Formula & Symmetry & Case & Functional & Result \\
\hline
Pt3SSe3Te2 & Cm & Sb substituting for Te (site 2 of 2), 1 in 12 & HSE06+D3(BJ) & D(E) averaged from about 0.4 eV below to about 0.4 eV above E_F 0.143 states/eV per atom \\
Pd₉Au₂Ag & #123 & In-for-Au substitution, site fraction 1/4 & DFT-r2SCAN & D(E) averaged from about 0.4 eV below to about 0.4 eV above E_F 0.958 states/eV per atom \\
Ba2CuGa3Al4 & P-4m2 & neutral Ga vacancy (5-fold site), 30-atom cell & r2SCAN+rVV10 & D(E) averaged from about 0.4 eV below to about 0.4 eV above E_F 0.347 states/eV per atom \\
CaPt₂AlGe & #129 & - & DFT-HSE06 & D(E) averaged from about 0.4 eV below to about 0.4 eV above E_F 0.450 states/eV per atom; C11 124.0 GPa; C12 72.37 GPa; C13 117.7 GPa; C33 176.7 GPa; C44 42.88 GPa \\
Zr₃SnTe₈ & #186 & - & DFT-HSE06 & D(E) averaged from about 0.4 eV below to about 0.4 eV above E_F 0.248 states/eV per atom \\
PdHF₆ & #12 & neutral F vacancy defect (2-fold site), supercell of 32 atoms & rVV10 & D(E) averaged from about 0.4 eV below to about 0.4 eV above E_F 0.661 states/eV per atom \\
LaZrNi₈B₂ & #191 & Zn-for-Ni substitution (12-fold site), site fraction 1/24 & DFT-HSE06 & D(E) averaged from about 0.4 eV below to about 0.4 eV above E_F 0.417 states/eV per atom \\
Ti₆MoFe & #139 & Nb-for-Mo substitution, site fraction 1/4 & DFT-HSE06 & D(E) averaged from about 0.4 eV below to about 0.4 eV above E_F 0.945 states/eV per atom \\
Sc₆Al₂CN & #139 & Ge-for-Al substitution, site fraction 1/6 & DFT-r2SCAN & D(E) averaged from about 0.4 eV below to about 0.4 eV above E_F 0.366 states/eV per atom \\
MnFe₂Co₃Ni₆ & #10 & Ag-for-Fe substitution, site fraction 1/4 & DFT-HSE06 & D(E) averaged from about 0.4 eV below to about 0.4 eV above E_F 0.324 states/eV per atom; degree of spin polarisation around E_F -34.08 %; total spin magnetic moment of the cell 36.51 μB; max. atomic spin moment m_s 3.753 μB \\
TaWMo₃N₅ & #156 & - & DFT-HSE06 & D(E) averaged from about 0.4 eV below to about 0.4 eV above E_F 0.407 states/eV per atom \\
La₄FeRuRh₂Ge₈ & #8 & - & DFT-r2SCAN & D(E) averaged from about 0.4 eV below to about 0.4 eV above E_F 0.417 states/eV per atom; alloy formation enthalpy from the Amm2 parent compounds La₂FeRhGe₄ and La₂RuRhGe₄ -1.862 meV/atom \\